Computed values

orthorhombic BaSrCuO2F2 [Cmcm]
functional: SevenNet-0 (machine-learned potential)
remark: without LO-TO splitting
highest Γ-point phonon frequency: 386 cm-1